First-principles data

crystal  system  method  remark  result
BHCl adsorbed on Rh(111)  -  RPBE//rev-vdW-DF2  the same calculation in rev-vdW-DF2 missed its lab check  formation energy relative to BH3(g), HCl(g) and H2(g) -1.67 eV
ring-C6 adsorbed on Ru(10-15)  ring-C6: a ring of bare carbon atoms  RPBE//rev-vdW-DF2  the same calculation in rev-vdW-DF2 missed its lab check  formation energy (reference species: CH4(g), H2(g)) 11.36 eV
SiH(CH3)2* on Mo(110)  -  optB88-vdW//rev-vdW-DF2  the same calculation in rev-vdW-DF2 missed its lab check  formation energy relative to CH4(g), SiH4(g) and H2(g) -1.15 eV
N on O's site in amorphous InGaZnO4  at an O site originally bonded to Ga at 2.02 Å, In at 2.11 Å, In at 2.16 Å, In at 2.29 Å, Fermi level at the conduction band minimum, against ½N2 and ½O2  HSE  a learned potential made the glass; not checked against measurements, and a related check on crystals missed; one site in one model  formation energy in charge state -1 3.96 eV
SiH2 adsorbed on Ir(211)  -  rev-vdW-DF2  this method missed its lab check; some starts fell apart, so it may be short-lived  formation energy (reference species: SiH4(g), H2(g)) -1.90 eV